Calculated properties

When H transfer from EtCp* to the Mo(110) surface to form cyclo[C(CH₂CH₂)CHCHCHCH]* and H* is calculated with harmonic transition-state theory on RPBE//rev-vdW-DF2, the log10(kf/s⁻¹) at 200 °C is 3.4, the log10(kf/s⁻¹) at 300 °C is 4.9, the log10(kf/s⁻¹) at 400 °C is 6.0 and the log10 of the backward rate constant in site⁻¹ s⁻¹ at 300 °C and unit coverages is 3.7. We ran HSE06-D3(BJ)//r2SCAN+rVV10 on MoCl5 adsorbed on a full inhibitor layer of (dimethylamino)trimethylsilane (bound by SiMe3(NMe2) + H* → SiC3H9* + C2H7N; 3.9 per nm²) on amorphous Ta₂O₅ with 4.7 OH per 100 Å² of surface (in-plane cell area 1.27 nm²) (remark: not checked against measurements; one patch of a glass that a learned potential made; the slab has a lower form) and found that its energy change on adsorption of the intact molecule (negative if bound) is -0.66 eV. We ran ωB97X-D3(BJ) on gaseous POBr3⁻ (doublet, anion of: tribromooxophosphorus) and found that its ZPE correction is 0.173 eV, its lowest harmonic frequency is 4 cm^-1 and its highest ν_harm is 1283 cm^-1. When the reaction SnBrI₂(g) + e⁻ → SnBrI⁺(g) + I(g) + 2e⁻ is calculated with B2GP-PLYP-D3(BJ)//ωB97X-D3(BJ) (remark: not checked against measurements), the minimum energy thermochemically required for the reaction at 0 K is 9.94 eV. We ran PW6B95-D3(BJ)//ωB97X-D3(BJ) on the reactant adduct of the vapor-phase abstraction step NiCl₂ + CH₃ → NiCl + CH₃Cl (in the doublet electronic state) (remark: not checked against measurements; spin-contaminated) and found that its ΔH(298 K) relative to separated reactants is -116.0 kJ/mol. We ran r2SCAN+rVV10 on an unsupported w-ZnO(101̄0) film (P6_3mc, 5 cation layers) (no adsorbates) (remark: not checked against measurements) and found that its mean interplanar spacing of cation planes 1 and 2 over both film surfaces, indexed from each surface inwards is 2.702 Å and its mean interplanar spacing of cation planes 2 and 3 over both film surfaces, indexed from each surface inwards is 2.780 Å. We ran r2SCAN+rVV10 on tetragonal (P42/nmc) Hf0.5Zr0.5O2 with La on 12.5% of the cation sites and compensating vacancies on 3.12% of the O sites (clamped to the polar phase's (111) plane at +2% biaxial strain, in its own lowest orientation, one quasi-random Hf14Zr14La4O62 cell) (remark: this method missed its lab check; the tetragonal cell is distorted, and is tetragonal only on average) and found that its tr(ε^S)/3 (static, relative) is 35.9, its clamped static out-of-plane κ for a fourfold axis about 55° to the film normal is 29.4, its minimum principal value of the static relative permittivity tensor at fixed strain is 27.5, its intermediate principal low-frequency dielectric constant at constant strain, ionic plus electronic is 34.5 and its largest principal low-frequency dielectric constant, clamped (fixed strain) is 45.6. When wurtzite GaN with B on 8.33% of the cation sites ((0001) film at +2% biaxial strain, one quasi-random Ga44B4N48 cell) is calculated with r²SCAN (remark: not checked against measurements), the stiffened longitudinal acoustic velocity along c is 8.10 km s⁻¹. When R3m InGaZnO₄ with Al substituted for 4% of the Zn atoms (4.9×10²⁰ cm⁻³) (ordered uncharged dopants in a crystal with separate gallium and zinc layers, r2SCAN-optimized lattice of the undoped material, spin-orbit effects ignored) is calculated with r²SCAN (remark: the same calculation in HSE06 missed its lab check), the m_opt,∥c (undoped host, RBA, matched electron concentration) is 0.355 m_e and the Drude effective mass transverse to the c axis of the dopant-free host with the same number of electrons in rigid bands is 0.354 m_e. When the aqueous cleavage of the Si-O bond of Si(CH3)(OH)2-OSiH3 (a cluster model of a low-k organosilicate) by water (helped by H2PO4⁻) (explicit solvation by 3 further H2O, 1 mol dm⁻³ etchant, by an associative mechanism) is calculated with ωB97M-V/C-PCM//B3LYP-D4 (remark: this method missed its lab check), the activation free energy at 25 °C (largest rise from the reactants or any earlier minimum) is 76.9 kJ/mol and the log10 of the Eyring rate constant per bond (s⁻¹) at 25 °C and 1 M etchant is -0.7. When Oᵢ migration in platinum (Pt) in No. 225 is calculated with r2SCAN + harmonic transition-state theory (remark: this method missed its lab check on diffusivities; run without spin, though r2SCAN would give the crystal moments; most of the impurity would be trapped at vacancies, so a measured diffusivity would be lower), the base-10 logarithm of the diffusivity D (m²/s) at 100 °C is -28.2, the base-10 logarithm of the diffusivity D (m²/s) at 400 °C is -18.3, the base-10 logarithm of the diffusivity D (m²/s) at 800 °C is -13.6, the diffusion Ea (local Arrhenius slope, 400 °C) is 1.65 eV and the log10 of the diffusion pre-exponential factor D0 (m²/s) at 400 °C is -5.9. We ran ωB97M-V/SMD//B3LYP-D4 on the transition state in the aqueous cleavage of the Al-O bond of [Al(H2O)5-OH2]³⁺ by water (3 further explicit waters, in pure water, water exchange; at this point: Al-O breaks) (remark: continuum solvation is poor at so high a charge) and found that its WBI(Al–O_leaving) is 0.09, its IAO net charge q(Al) of the central atom is 1.60 e and its IAO charge on the leaving O is -0.74 e.